Simulation summary

- Ti₂₂Ta₂O₄₉ (Pmm2): r2SCAN+U shear modulus 59 GPa, Young's modulus 162 GPa
- AgCr₂F₇ (C2/c): r2SCAN meta-GGA shear modulus 33 GPa, Young's modulus 81 GPa
- TaN (P6̄2m): r2SCAN meta-GGA shear modulus 199 GPa, Young's modulus 497 GPa [lab value: Young's modulus 575.65 GPa (ε, 293 K)]
- MnAl₃₀GeO₄₈ (P1): r2SCAN meta-GGA shear modulus 155 GPa, Young's modulus 385 GPa
- AlN (P42/mnm): DFT-LDA shear modulus 100 GPa, Young's modulus 257 GPa [lab value: AlN (P63mc): shear modulus 127 GPa (ceramic, hot pressed, 1% porosity), Young's modulus 320 GPa (ceramic, 170 W/m/K grade substrate)]
- SrCaHf₂O₆ (Pmc2₁): r2SCAN+rVV10 shear modulus 99 GPa, Young's modulus 248 GPa
- NaPr₉Si₆O₂₄S₂ (P3): r2SCAN meta-GGA shear modulus 55 GPa, Young's modulus 143 GPa
- Cd₅Se₄S (P3m1): r2SCAN+rVV10 shear modulus 14 GPa, Young's modulus 39 GPa